Calculated properties

GaAuPd2Sc4 in No. 166; PET-OMat-S (machine-learned potential); bulk elastic modulus 97 GPa
(10-10) GaRuU surface in No. 189, slab thickness = 5.8 Å; PBEsol; N(E) within ~0.2 eV of EF 1.914 states/eV per atom; spin polarization P close to the Fermi level 58.92 %; largest atomic spin magnetic moment 1.645 Bohr magnetons
CrSeBr (chromium selenide bromide) in No. 156, atomically thin sheet, 3-layer; rVV10; cleavage energy Ecl 0.4 J/m^2
Mg7Sb in No. 187, Ag-on-Mg substitution (site 2 of 3), sublattice concentration 1/42; HSE06 (remark: doubtful); N(E) within ~0.4 eV of EF 0.309 states/eV per atom
Nb3Ge2 in No. 127; r2SCAN; N(E) within ~0.4 eV of EF 0.527 states/eV per atom
Ga3InPAs3 in No. 1, Be-on-Ga substitution (next to 3 As and 1 P), sublattice concentration 1/12; HSE06; computed widest DOS gap near the Fermi level EF 1.103 eV; computed gap between the highest occupied and lowest unoccupied levels 0.000 eV
V2Ru3Ir3 in P-6m2; optB88-vdW; N(E) within ~0.4 eV of EF 1.067 states/eV per atom
AuPd in No. 12, neutral Au-on-Pd antisite defect, in the gold-rich limit, using a cell of 36 atoms; PBEsol; formation energy E_f -0.2 eV
Al6NiCo in No. 160; PBEsol+DMFT; largest long-lived d-shell local moment in the paramagnetic state 0.830 Bohr magnetons; maximum equal-time d-shell moment 1.585 Bohr magnetons; quasiparticle mass enhancement 1.780
Al5InGa2Te4Se4 in Pm; rev-vdW-DF2; enthalpy of formation -0.5 eV/atom
(001) NbTa4 surface in No. 87, slab thickness = 8.2 Å; HSE06; computed VBM–CBM gap 0.0 eV
AlB2 (aluminum diboride) in No. 191, Zn-on-Al substitution, sublattice concentration 1/8; r2SCAN; N(E) within ~0.4 eV of EF 0.118 states/eV per atom